{"compound": "YPtBi", "space_group": "F-43m", "method": "r2SCAN meta-GGA", "remark": "without LO-TO splitting", "top zone-centre optical mode [cm⁻¹]": 162}
{"compound": "rhombohedral SnSi₇", "space_group": "R3, #146", "system": "at 4.5 gigapascals", "method": "GFN1-xTB (tight binding)", "lowest zone-centre optic mode frequency (negative when imaginary) [cm⁻¹]": 56.37}
{"compound": "Zn2Ge2AsP3", "space_group": "C2", "system": "at 4.5 GPa", "method": "MACE-MPA-0 (machine-learned potential)", "cell volume per atom [A^3/atom]": 20}
{"compound": "tetragonal SnF₂", "space_group": "P4₂/mnm, #136", "method": "DFT (PBEsol)", "energy difference ΔE with respect to the P41212 phase [meV atom⁻¹]": 88.46}